First-principles data

Crystal & System & Theory & Shortest adsorbate-to-substrate H–Ru bond distance [Å] \\
\hline
adsorbed H atom on the Al-terminated RuAl(100) surface precovered with 5.6 I atoms/nm² & simulation cell of 1.07 nm² in the surface plane & rev-vdW-DF2 & 1.66 \\